Simulation summary

crystal & space group & functional & formation energy referenced to the P4/nmm phases of RbMgBi and KMgBi [meV per atom] \\
\hline
ordered K$_{0.75}$Rb$_{0.25}$MgBi & I4mm & SCAN & 1.645 \\